DFT results

Task: estimate the mBEEF result for orthorhombic Cu2Pd4AuSn (Amm2) (remark: doubtful: it includes the strain energy of another functional's geometry).
Answer: ΔE_mix vs. P-6m2 Cu6AuSn and P-6m2 Pd6AuSn -100.6 meV atom⁻¹